Simulation summary

Within PBEsol + Landauer transport, the bcc W(110) / 12.3 Cl atoms per nm² / bcc W(110) junction (listed from the bottom up, close-packed rows parallel) (remark: the same calculation in r2SCAN missed its lab check on sharp joins of pure metals; an idealized interface; a lower structure may exist) is found to have a resistance-area product of 90.3 fΩ m², a 1 − T̄ (T̄ = mean electron transmission probability) of 98.8 % and a conductance per area from the Landauer formula of 0.01094 ×10¹⁵ S/m².

Within r²SCAN + Landauer transport, the bcc Mo(110) / 3.6 S atoms per nm² / bcc Mo(110) junction (listed from the bottom up, close-packed rows parallel) (remark: this method missed its lab check on sharp joins of pure metals; an idealized interface) is found to have a resistance-area product of 0.655 fΩ m², a 1 − T̄ (T̄ = mean electron transmission probability) of 43.1 % and a conductance per area from the Landauer formula of 0.6582 ×10¹⁵ S/m².

the fcc Cu(111) / Zr-terminated P6/mmm Zr4Al3(10-10) junction (listed from the bottom up, matched at 15:3 surface cells, strained by up to 2.5%, each crystal's close-packed rows turned from the last one's by 16°) was studied in LAK + Landauer transport (remark: the same calculation in r2SCAN missed its lab check on sharp joins of pure metals; an idealized interface), where its resistance-area product equals 2.74 fΩ m², its average reflection probability R for electrons incident from the lower Cu side equals 81.0 %, its R̄ for electrons incident from the upper Zr₄Al₃ equals 34.8 % and its conductance per area from the Landauer formula equals 0.2113 ×10¹⁵ S/m².

Within PBEsol + Landauer transport, the asymmetric 35.4° grain boundary (1 -4 1)/(-11 -4 5) (Σ27) in fluorite AuAl2 (remark: the same calculation in r2SCAN missed its lab check on pure metals' clean boundaries; may not be converged) is found to have a resistance-area product of 1.11 fΩ m², an average reflection probability R for electrons incident from the (1 4̄ 1) grain of 45.8 %, an average reflection probability R for electrons incident from the (1̄1 4̄ 5) grain of 44.9 % and a conductance per area from the Landauer formula of 0.4091 ×10¹⁵ S/m².